r²SCAN on r²SCAN+rVV10 geometries predicts that intact adsorbed NH3 on Si(100)-(2×1) with every dimer capped by one OH and one H, the OH groups aligned on one side of the row (adsorption density 0.85 nm⁻²) (remark: the surface is metastable, as it has a lower form) has a shift of the vacuum level by the adsorbate (relative to the adsorbate-free surface) of -0.13 eV. r²SCAN on r²SCAN+rVV10 geometries gives reacted GaEt3 (split into C2H5Ga (on N) and 2 × C2H5 (on Si)) on pristine (0001) facet of β-phase Si$_{3}$N$_{4}$ (adsorption density 0.67 nm⁻²) (remark: the surface is metastable, as it has a lower form; other products may be lower) a shift of the vacuum level by the adsorbate (relative to the adsorbate-free surface) of -0.74 eV. r²SCAN on r²SCAN+rVV10 geometries predicts that intact adsorbed MeSO3H on hydroxylated monoclinic ZrO2(-111), with 4.5 bridging OH per nm² (coverage 0.75 per nm²) (remark: at best metastable, as a reacted form is lower; a bond of the surface opens) has a shift of the vacuum level by the adsorbate (relative to the adsorbate-free surface) of 0.22 eV. r²SCAN on r²SCAN+rVV10 geometries predicts that intact adsorbed MeNH2 on OH-terminated amorphous SiO$_{2}$ (4.1 OH nm⁻²) (adsorption density 0.69 nm⁻²) (remark: one small patch, and a learned potential made the glass; the surface is metastable, as it has a lower form) has a shift of the vacuum level by the adsorbate (relative to the adsorbate-free surface) of -0.05 eV. r²SCAN on r²SCAN+rVV10 geometries predicts that intact adsorbed SiMe3F on amorphous HfO2 with 6.7 OH per nm² (coverage 0.84 per nm²) (remark: one small patch, and a learned potential made the glass) has a shift of the vacuum level by the adsorbate (relative to the adsorbate-free surface) of -0.45 eV. r²SCAN on r²SCAN+rVV10 geometries predicts that intact adsorbed NH3 on bare amorphous Al2O3 (coverage 0.90 per nm²) (remark: one small patch, and a learned potential made the glass) has a shift of the vacuum level by the adsorbate (relative to the adsorbate-free surface) of -1.31 eV. r²SCAN on r²SCAN+rVV10 geometries gives intact adsorbed InMe3 on AlN(10-10) surface with every topmost Al capped by one OH and every topmost N by one H (adsorption density 1.08 nm⁻²) (remark: the surface is metastable, as it has a lower form) a shift of the vacuum level by the adsorbate (relative to the adsorbate-free surface) of 0.45 eV. r²SCAN on r²SCAN+rVV10 geometries gives intact adsorbed HCOOH on bare hexagonal La2O3(0001) (coverage 0.83 per nm²) (remark: at best metastable, as a reacted form is lower; a bond of the surface opens) a shift of the vacuum level by the adsorbate (relative to the adsorbate-free surface) of -0.06 eV.